Zn7BeTeSe7 (P3m1)
functional: HSE06
theoretical band gap with spin-orbit coupling: 1.22 eV

orthorhombic SrO<sub>2</sub> (No. 71)
functional: HSE06
theoretical band gap with spin-orbit coupling: 4.25 eV

tetragonal Nb<sub>3</sub>Pb<sub>2</sub>AgO<sub>10</sub> (No. 141)
functional: HSE06
theoretical band gap with spin-orbit coupling: 2.77 eV

triclinic W<sub>8</sub>Sb<sub>16</sub>O<sub>47</sub>S (No. 1)
functional: r²SCANh
theoretical band gap with spin-orbit coupling: 2.14 eV
density: 6.68 g/cm³
energy above competing phases: 19 meV/atom

In6Al6SbAs11 (P2221)
functional: HSE06
theoretical band gap with spin-orbit coupling: 1.19 eV

orthorhombic RhSn<sub>12</sub>Ge<sub>2</sub>TaO<sub>32</sub> (No. 69)
functional: HSE06
theoretical band gap with spin-orbit coupling: 2.08 eV
density: 7.07 g/cm³
energy above competing phases: 36 meV/atom

triclinic Al<sub>3</sub>Mg<sub>8</sub>Cu<sub>4</sub>SiSe<sub>16</sub> (No. 1)
functional: r²SCANh
theoretical band gap with spin-orbit coupling: 1.49 eV
density: 3.94 g/cm³
energy above competing phases: 65 meV/atom

Ag8PbMg16CdGa6S32 (P-42m)
functional: r²SCANh
theoretical band gap with spin-orbit coupling: 1.65 eV
density: 3.47 g/cm³
energy above competing phases: 36 meV/atom

tetragonal Zn<sub>8</sub>Be<sub>8</sub>Ge<sub>15</sub>OsN<sub>32</sub> (No. 81)
functional: B3LYP
theoretical band gap with spin-orbit coupling: 2.17 eV
density: 5.70 g/cm³
energy above competing phases: 91 meV/atom

trigonal GeSi<sub>15</sub>C<sub>16</sub> (No. 156)
functional: HSE06+D3
theoretical band gap with spin-orbit coupling: 2.79 eV
density: 3.51 g/cm³
energy above competing phases: 27 meV/atom

Ga9As8N (P1)
functional: HSE06
theoretical band gap with spin-orbit coupling: 0.62 eV
density: 5.38 g/cm³
energy above competing phases: 89 meV/atom

triclinic Al<sub>15</sub>Cu<sub>16</sub>TlTe<sub>16</sub>S<sub>16</sub> (No. 1)
functional: B3LYP
theoretical band gap with spin-orbit coupling: 1.91 eV
density: 4.50 g/cm³
energy above competing phases: 59 meV/atom